## α-cristobalite SiO2(101) with 4.9 single silanols per nm², band of the bend of OH bonded to Si (the lower in wavenumber of 2 such; one mode per cell) at the reacting site after the step O-H* + SiMe2(NMe2)2 → O-SiMe2(NMe2)* + HNMe2, 1.6 nm² cell
DFT (PBEsol) results
remark: not checked against measurements; the product may have lower forms; rough, from few k-points
in-plane IR intensity per cell (x + y): 14 km/mol